{"formula": "cubic Mn6MoN8Re", "sg": "F-43m, no. 216", "xc": "DFT (r2SCAN)", "average volume per atom [Å³ per atom]": 12}
{"formula": "trigonal NiPd2", "sg": "P-3m1, no. 164", "case": "double counting: fixed, kelvin: 600", "xc": "PBEsol+DMFT at 600 K with a fixed double counting", "magnetic-ion character at the poorer band edge in DMFT, set to 0 if gapless or if a wide band determines the gap [%]": 0.00}